Simulation summary

α-quartz silicon(IV) oxide [P3221], defect pair of interstitial Na and Ga on the Si site, charge +1, spin 1/2, about C1 symmetry, nucleus: O with 1 Si at 1.70 Å and 1 Ga at 1.97 Å, with the most spin
functional: DFT-HSE06
remark: HSE06, which gave the structure, may spread the hole too far
¹⁷O Fermi contact term: -48.8 MHz
axial component of the ¹⁷O hyperfine tensor, (A∥ − A_iso)/2: -125 MHz
¹⁷O quadrupole coupling constant: -13.1 MHz
nuclear quadrupole coupling asymmetry η: 0.57
Voronoi spin population of the atom: 0.825 electrons
site-projected net spin of s character (PAW sphere): 0.012 electrons